HSE06+D3(BJ) run on triclinic Ga7InTe2Se6 (P1) finished: calculated widest band gap in the vicinity of the Fermi level = 1.016 eV, calculated energy of the lowest unoccupied state relative to the highest occupied state = 1.016 eV
PBEsol run on rhombohedral ZnV2N (R-3m) (remark: without LO-TO splitting) finished: top zone-centre optical mode = 668 cm^-1